compound; symmetry; system; functional; remark; result
trigonal ordered LiBa0.5Ca0.5P; #164; -; optB88-vdW; -; "harmonic average of the effective mass of holes over crystal directions 0.230 m₀; Voigt–Reuss–Hill shear modulus 35.80 GPa; Young's modulus E in the Hill approximation 85.79 GPa; elastic stiffness coefficient c11 102.4 GPa; elastic stiffness coefficient c12 20.63 GPa"
GdSeF; P4/nmm; on the lattice of GdSF; B3LYP; -; theoretical Eg 1.7 eV
tetragonal Ti2Au2CuZnAl2; #115; -; r2SCAN+SOC; -; density of electronic states g(E) within roughly 0.2 eV on either side of the Fermi level 0.555 states/eV per atom
hexagonal Mg2Ga; #189; on the lattice of Mg2Si; r²SCAN; doubtful; density of electronic states g(E) within roughly 0.2 eV on either side of the Fermi level 0.471 states/eV per atom
rhombohedral Cu3VS3Te; #160; -; PET-OMAD-S (machine-learned potential); -; V/N 20 Å^3/atom
tetragonal Cs3O4F; #139; on the lattice of Rb3O4F; SevenNet-l3i5 (machine-learned potential); without LO-TO splitting; highest phonon wavenumber at q = 0 (without LO–TO splitting) 1156 1/cm
monoclinic CaGe2O5; -; -3% uniaxial strain along [010]; PET-OMat-S (machine-learned potential); -; "E(ε) − E(0) 7.846 meV per atom; tension-positive uniaxial stress -7.051 GPa"
Ti3VC2N2; P4mm; -; PET-OMAD-S (machine-learned potential); -; V/N 9 Å^3/atom
rhombohedral Ti4MoV3C4; #160; -; HSE; -; theoretical Eg 0.0 eV
Rb2SrCd2S4; C2/m; -; HSE; -; theoretical Eg 2.8 eV
CdPbS2; P4/mmm; -; r²SCAN; -; lowest q = 0 optical phonon frequency ν_opt (minus sign if imaginary) 26.22 1/cm
trigonal KRhTe2; #164; -; r²SCAN; -; ΔEf -0.7 eV/atom
orthorhombic CsMgAgO2; #67; -; optPBE-vdW; -; ΔEf -1.6 eV/atom
tetragonal In2PbF4; #139; -; rVV10; -; "unit-cell parameter a 4.160 Å; cell parameter along the c axis 16.00 Å; crystallographic density Dx 6.152 g/cm^3; mean nearest-neighbor separation 2.503 Å"
zinc-blende beryllium selenide; #216; -0.5% biaxial strain in the (001) plane; PET-OMat-S (machine-learned potential); -; V/N 17 Å^3/atom
InAl3N3As; R3m; -; GGA-PBEsol; -; lowest q = 0 optical phonon frequency ν_opt (minus sign if imaginary) 68.91 1/cm
trigonal BaZnOSe; #156; -; HISS+SOC; -; V/N 23 Å^3/atom
tetragonal Zr2TiAu; #123; on the lattice of Zr2TiCu; WC+SOC; doubtful; mean Fermi velocity ⟨vF⟩ 2.667 10⁵ m/s
tetragonal ordered Zr0.5Ti0.5AgCuIn; #115; on the lattice of ZrTiPd2Cu2In2; HSE03+SOC; -; density of electronic states g(E) within roughly 0.2 eV on either side of the Fermi level 0.410 states/eV per atom
cubic Sr2AlVO6; #225; -; r²SCAN; -; lowest q = 0 optical phonon frequency ν_opt (minus sign if imaginary) 133.2 1/cm
tetragonal YTaAs; #139; +1.5% biaxial strain in the (001) plane; r2SCAN+SOC; -; V/N 21 Å^3/atom
CaMgS2; Cmcm; -; HSE06+BSE; -; "binding energy of the lowest Q = 0 exciton 0.446 eV; refractive index at 589 nm including excitonic effects 2.316"
tetragonal YZn2Ge; #123; +2.4% biaxial strain in the (001) plane, other dimensions held; PET-OMAD-S (machine-learned potential); -; lowest q = 0 optical phonon frequency ν_opt (minus sign if imaginary) 38.75 1/cm
tetragonal CaAlIn; #139; -; HSE; -; theoretical Eg 0.0 eV